Computed values

[r2SCAN meta-GGA] Bi2Np (Cmmm, no. 65): atomic volume = 30.7 Å³ per atom
[r2SCAN+D4] Bi2BrLaO4 (P4/mmm, no. 123): atomic volume = 18.3 Å³ per atom